Simulation summary

r2SCAN+rVV10 run on chlorine-terminated Si(001)-2×1 surface, reaction BH3(g) + Cl* → BH2* + HCl(g) (exchange with a surface group; the two bonds swap partners) at a surface Ge atom next to Si, lateral cell size 2.36 nm² finished: TS bond length of the new B-Ge bond = 2.27 Å, TS bond length of the new H-Cl bond = 1.79 Å, TS bond length of the scissile B-H bond = 1.50 Å, TS bond length of the scissile Ge-Cl bond = 2.99 Å, imaginary wavenumber of the transition state (lower limit) = 884 cm⁻¹